crystal  symmetry  system  method  remark  result
CaMg2NiSe4  Fmmm, #69  -  HSE06 hybrid DFT  -  maximum local spin moment 1.495 μ_B
Ba3Fe2SnO9  P-3m1, #164  -  HLE17  -  maximum local spin moment 3.536 μ_B
BaCaCo2O8  C2  on the lattice of BaCaIr2O8  r2SCAN meta-GGA  -  maximum local spin moment 1.408 μ_B
α-Sr2VO4  I4/mmm  -0.75% biaxial strain in the (001) plane  HSE06 hybrid DFT  -  maximum local spin moment 1.035 μ_B
MoBiF6  R-3  -  mBJ  -  maximum local spin moment 2.672 μ_B
C4H12Br4CuN2  C2/c, #15  -  r2SCAN+SOC  -  maximum local spin moment 0.486 μ_B; largest single-atom μ_orb (magnitude) 0.008 μ_B
CdMnSSe  Pmm2, #25  FM spin arrangement  HSE06 hybrid DFT  -  maximum local spin moment 4.503 μ_B
Ag2MnSiS4  I-42m, #121  120° spiral magnetic order  B3LYP  -  maximum local spin moment 4.198 μ_B; energy relative to the ferromagnetically initialized state -4.203 meV per Mn atom
InMnVF6  P312  -  DFT (PBEsol)  -  maximum local spin moment 4.137 μ_B
Au7AgCoSn3  Imm2  -  HSE06 hybrid DFT  -  maximum local spin moment 2.022 μ_B
VTi5Al2  R-3m, #166  -  DFT (PBEsol)  doubtful: a reported test of magnetic order or of stability may not show what is said of it  maximum local spin moment 1.079 μ_B
Mn3TeO8  P2, #3  -  HSE06 hybrid DFT  -  maximum local spin moment 3.803 μ_B
CuFeCoSnGe  Pmma, #51  ↑↓↑↓ spin order  DFT (PBEsol)  -  maximum local spin moment 1.307 μ_B; density of electronic states g(E) within roughly 0.4 eV on either side of the Fermi level 0.749 states/eV per atom
GdSH  P4/nmm  at 4 GPa  WC  -  maximum local spin moment 6.945 μ_B
La2NiPtO6  P21/c  spins alternating (001) planes  DFT (PBEsol)  -  maximum local spin moment 1.402 μ_B; energy with respect to the ferromagnetically initialized state 6.39 meV per Ni atom
Ti7In4  R-3m, #166  -  DFT-LDA  doubtful  maximum local spin moment 0.000 μ_B
ZnNiO2  Pmmm  -  r2SCAN meta-GGA  -  maximum local spin moment 1.602 μ_B
La3TiAl2O9  P-3m1, #164  external pressure of 3 GPa  HSE06 hybrid DFT  -  maximum local spin moment 0.814 μ_B
CdMnTe2  R3m  -  rSCAN  not the ground state  maximum local spin moment 4.436 μ_B
C10H2CuF12O4  P-1  -  r2SCAN+D3(BJ)  -  maximum local spin moment 0.660 μ_B
La3FeO6  Cmc21  -  TASK  -  maximum local spin moment 4.054 μ_B
Re3S3SeTe2  Cm, #8  -  HSE06+D3(BJ)  -  maximum local spin moment 0.666 μ_B
C8H5NiS5  P2_1, #4  external pressure of 6 GPa  DFT (PBEsol)  -  maximum local spin moment 0.322 μ_B
Ni2V2O7  C2/c, #15  -  r2SCAN meta-GGA  not the ground state  maximum local spin moment 1.636 μ_B